First-principles data

crystal & system & functional & remark & segregation energy at the most stable site, relative to the most stable site in bulk Cu (negative = bound) [eV] \\
\hline
manganese impurity at the Σ5 (310)[001] symmetric tilt boundary in fcc copper & number of solute atoms per unit GB area = 1.24 nm⁻² & RPBE & the same calculation in r2SCAN missed its lab check & -0.37 \\